With DFT (LDA), we obtain for FeSi-type RuSi a formation energy of -0.67 eV/atom. When RuSi (phase not stated) is measured, the formation enthalpy is -15.9 kcal/mol, or -0.345 eV/atom (298 K). Calculations on Sc$_{7}$YN$_{8}$ (C2/m) with PET-OMat-S (machine-learned potential) yield a formation energy of -1.92 eV/atom.